Computed values

We ran transition-state theory on PBEsol with r²SCAN+rVV10's prefactor on a single Ag adatom on Si(100)-(2×1), with one H on each dimer atom (remark: the same calculation in r2SCAN+rVV10 missed its lab check on barriers; it lies within the top layers, so is no ordinary adatom) and found that its rate per path of hopping in the easiest direction (25 °C) is 4.8e+07 s⁻¹, its rate per path of hopping in the easiest direction (100 °C) is 3.5e+08 s⁻¹, its rate per path of hopping in the easiest direction (250 °C) is 3.4e+09 s⁻¹ and its rate per path of hopping in the easiest direction (400 °C) is 1.2e+10 s⁻¹.